Formula  Case  Theory  Remark  Result
bare Mo(110)  reaction MoO2Cl2 → MoO2Cl* + Cl* at a full inhibitor layer of phenol (bound by phenol → C6H5O* + ½ H2; 2.6 per nm²), 1.54 nm² cell  r²SCAN+rVV10  not checked against measurements  reaction energy (from the separated reactants to the adsorbed products) -0.37 eV
SiCl2F2 adsorbed on Ni/Si-terminated NiSi(111)  -  detailed balance with unit sticking on rev-vdW-DF2  this method missed its lab check on binding energies  log10 of the desorption rate constant in s⁻¹ (200 °C) 13.0; log10 of the desorption rate constant in s⁻¹ (300 °C) 13.5; log10 of the desorption rate constant in s⁻¹ (400 °C) 13.7
atomic Al on the Al-terminated Al3Ta(110) surface  1.4 nm² cell  rev-vdW-DF2  lies above a mixture of thinner and denser layers in rev-vdW-DF2  work function (8.6 per nm²) 4.25 eV; mean Bader charge per adsorbate (8.6 per nm²) 0.02 e; work function (10.8 per nm²) 4.26 eV; mean Bader charge per adsorbate (10.8 per nm²) 0.03 e; work function (12.9 per nm²) 4.31 eV; work function (15.1 per nm²) 4.32 eV
non-crystalline In–Ga–Zn oxide with [In]:[Ga]:[Zn] = 1:3:6  Zn atom (bonded to 4 O; 3.87 Å from the defect) at an O vacancy holding two H (charge 0; as two H on metals; the missing O was bonded to 1 Ga and 3 Zn; nearest metals Ga at 1.9 Å, Zn at 2.0 Å, Zn at 2.0 Å, Zn at 2.3 Å and Ga at 3.4 Å)  HSE06 on r²SCAN geometries  such values missed their lab check; a learned potential made the glass  quadrupole coupling C_Q of ⁶⁷Zn 19.9 MHz